| Formula | Symmetry | Method | Result |
|---|---|---|---|
| CaO3Zr | R3c | PBEsol | C13 97.91 GPa; C33 198.4 GPa; C44 75.70 GPa; VRH Poisson's ratio 0.289; aggregate compressional wave velocity V_P 7.467 km/s; aggregate shear-wave velocity V_S 4.068 km/s |
| LaMgPd2 | R-3m | PBEsol | C13 58.23 GPa; C33 101.4 GPa; C44 30.66 GPa; directionally averaged bare plasma frequency 4.370 eV; unscreened plasma energy in the basal plane 4.870 eV; ⟨ρλ⟩ (orientational average) 15.74 10⁻¹⁶ Ω m² |
| GaLiSe4Zn2 | I-42m | PBEsol | C13 43.39 GPa; C33 72.09 GPa; C44 31.75 GPa; VRH Poisson's ratio 0.309; aggregate compressional wave velocity V_P 4.128 km/s; aggregate shear-wave velocity V_S 2.171 km/s |
| CdSc4P4S | R3m | PBEsol | C13 56.79 GPa; C33 85.03 GPa; C44 7.33 GPa; VRH Poisson's ratio 0.435; aggregate compressional wave velocity V_P 5.103 km/s; aggregate shear-wave velocity V_S 1.728 km/s |